Calculated properties

[r²SCAN] an extra Ga atom in silicon-rich hydrogenated amorphous silicon nitride (SiN:H) with 13% H, charge +3, mean over cells' lowest sites (remark: this method missed its lab check; the glass is a bond-switching model; charge or spin leaves the guest in some cells): minimum interatomic distance to Ga = 2.21 Å